Cu2ThO4 (space group #134) by r2SCAN+U -> net spin moment 0.00 Bohr magnetons per atom
CaIrO4 (space group #13) by r2SCAN meta-GGA -> highest magnetic moment on any atom 0.86 Bohr magnetons, μ_0M_s 0.00 T, E(lowest non-FM order) − E(FM) -225 meV per magnetic atom